Simulation summary

Compound, Space group, Theory, Magnetic moment [μB per atom], expt.
AlFe2Ti, "P4/mmm, tetragonal", r2SCAN-L, 0.1, AlFe2Ti (phase not stated): saturation moment per atom 0.0275 μB (4.2 K)
MoSe2Te2V, "P3m1, trigonal", MVS, 0.2, -